Task: estimate the harmonic transition-state theory on r2SCAN+rVV10//rev-vdW-DF2 result for the reaction Mo(NH2)Cp2* → MoCp2(NH)* + H* on Mo/N-terminated β-Mo2N(001) (remark: the same calculation in rev-vdW-DF2 missed its lab check on barriers).
Answer: log10 of the forward rate constant in s⁻¹ at 200 °C 2.0, log10 of the forward rate constant in s⁻¹ at 300 °C 3.9 and log10 of the forward rate constant in s⁻¹ at 400 °C 5.3

Task: estimate the PBEsol ΔSCF on r2SCAN geometries result for selenium on a lattice site neighboring interstitial nitrogen (Se_Si–N_i) in diamond cubic silicon (charge +1, atom: N with 3 Si at 1.71 to 1.76 Å, part of the defect) (remark: such values missed their lab check; one k-point can split like atoms by about 0.3 eV).
Answer: ΔE_B(N 1s) relative to N_Si (q = -1) -0.13 eV

Task: estimate the r2SCAN+rVV10//rev-vdW-DF2 result for SiH2N(CH3)2 adsorbed at the (011) face of PtSi with Si termination (axis convention b < a < c) (remark: the same calculation in rev-vdW-DF2 missed its lab check).
Answer: formation energy relative to CH4(g), NH3(g), SiH4(g) and H2(g) -0.20 eV

Q: What does HSE06-D3(BJ)//r2SCAN+rVV10 give for the reaction Al* + 3 F* + 3 SiBr4(g) → AlBr3(g) + 3 SiFBr3(g) at the added Al atom (originally bonded to 5 F) on α-AlF3(01-12) with an added AlF3 monomer (lateral cell area of 1.92 nm²) (remark: r2SCAN+rVV10 missed its lab check on which materials etch)?
A: The ΔE_overall per atom removed is 2.37 eV.